Calculated properties

Formula & System & Theory & DOS near E$_F$ (about ±0.4 eV) [states/eV per atom] \\
\hline
Ta$_4$AlC$_3$ MAX phase & Pd at the Ta position (Pd$_\text{Ta}$) (6-fold site), 3.12% Pd & LDA & 0.307 \\